DFT results

When Si* on Mo(110) with 14.3 pre-adsorbed Si* per nm² (1.12 nm² cell) is calculated with rev-vdW-DF2 (remark: this method missed its lab check on clean surfaces; the surface itself rearranges; the layer rearranges into a higher form than its reference, and a lower one may exist), the formation energy relative to SiH4(g) and H2(g) is -0.28 eV and the E_ads − E_ads(clean surface), positive if weaker is 0.87 eV.

We ran r²SCAN on an In atom (bonded to 6 O at 2.07 to 2.50 Å) in amorphous In-Zn-O with In:Zn = 5:1 (defect-free, quenched sample 2) (remark: such values missed their lab check, which had only other elements; a learned potential made the glass; the sign means little, as η is near 1) and found that its C_Q (e²qQ/h) of ¹¹⁵In is 231 MHz and its asymmetry ηQ of the quadrupole coupling tensor is 0.93.

When the reaction Ni(tmeda)* → Ni* + tmeda* on Ni-terminated δ-Ni2Si(100) (axes b < a < c) (tmeda: tetramethylethylenediamine) is calculated with optB88-vdW//rev-vdW-DF2 (remark: this method puts whole depositions too far uphill), the reaction energy with each species adsorbed separately is 0.05 eV.

When Al on Si's site next to interstitial O in diamond cubic Si (Fd-3m) (charge -1, C1 but nearly Cs symmetry, local vibrational mode: the highest of 2, an asymmetric Si-O-Al stretch) is calculated with r²SCAN, the fraction of the mode's kinetic energy localized on the defect's O atom is 0.78, the fraction of the mode's kinetic energy on a Si atom 1.59 Å from the defect's O atom is 0.16, the fraction of the mode's kinetic energy localized on the defect's Al atom is 0.06 and the angle of the mode eigenvector to a ⟨111⟩ axis at the defect's oxygen atom is 2 °.